Simulation summary

compound; system; method; remark; result
substitution step from [B(OH)₃] + C₂H₂O₄ to [B(C₂O₄)(OH)(H₂O)] + H₂O in water; ligand, in any protonation state: oxalate; ωB97M-V/SMD//B3LYP-D4 with 12 explicit outer waters plus a DLPNO-CCSD(T) correction found without them; "not checked against measurements, and ωB97M-V/SMD's mean absolute error on binding constants is 1.8 log units; a species often fell apart among outer waters"; logarithm of the equilibrium constant (log_10 K) at 25 °C 1.3
gas-phase reaction TiHCl3 → TiHCl2 + Cl; -; a collision-limit estimate on PBE0-D3(BJ); not checked against measurements; "log10(k∞,max/s⁻¹) at 200 °C -27.0; log10(k∞,max/s⁻¹) at 300 °C -19.3; log10(k∞,max/s⁻¹) at 400 °C -13.8"